Ga2Ti2Hf (space group P4/mbm), Hg_{Ga} center, 12.5% Hg | HSE (remark: doubtful: the cells may differ in a second way, such as a distortion that only some of them made, so their differences needn't come from the stated change) | electronic DOS in a window of about ±0.4 eV centered on the Fermi energy 0.679 states/eV per atom
GaAuAg2F6 (010) (space group C2/m), 4.3 Å film | WC | ionisation energy 6.36 eV
RbO8 (100) (space group C2/m), 10.5 Å film | TM | electron work function 4.76 eV
Al6CoSi2 (space group P-62m) | GGA-PBEsol | elastic constant C33 179.2 GPa | elastic constant C44 65.77 GPa | Poisson's ratio (Hill) 0.235